First-principles data

B3 magnesium telluride, magnesium-site antimony, x_Sb = 3.7% by PBE -> a-axis lattice constant 6.531 Å, mean distance between the dopant and its 4 nearest neighbours 3.061 Å, change in cell volume per atom 1.084 %
ordered In0.6Ga0.4As (space group Cm, monoclinic), (11-20)-oriented surface, 8.4 Å thin film by WC (remark: doubtful: it includes the strain energy of another functional's geometry) -> γ_surf 0.54 J m-2
h-magnesium monoxide (space group P63/mmc, hexagonal), (11-20)-oriented surface, 3.5 Å thin film by HSE06@PBE -> theoretical E_g^dir 4.545 eV [measured: bulk MgO (magnesia, Fm-3m): band gap = 7.8 eV]
ordered AlSe0.5S0.5 (space group R3m, rhombohedral), neutral aluminum vacancy defect (site 1 of 4), supercell size: 32 atoms by PBE+D3(BJ) (remark: doubtful: the moment doesn't fit the electron count, so bands are partly filled on this k-mesh) -> total magnetization of the cell 0.556 Bohr magnetons, largest on-site spin moment 0.031 Bohr magnetons